Compound; System; Theory; Remark; Activation energy from the adsorbed reactant [eV]
CCCHCO* → CCHCC* + O* on Ir(100); -; rev-vdW-DF2; this method missed its lab check; 1.19
CH3CH2I* dissociation to CH3CHI* + H* on N(CH3)2/Mo(110) with 4.5 N(CH3)2 species/nm²; 1.12 nm² cell; RPBE//rev-vdW-DF2; "the program warned about an electronic state; the layer rearranges into a higher form than its reference, and a lower one may exist; a reactant or product has no intact minimum; further bonds break past the saddle; the reactant is unbound in this method, so this means little"; 2.58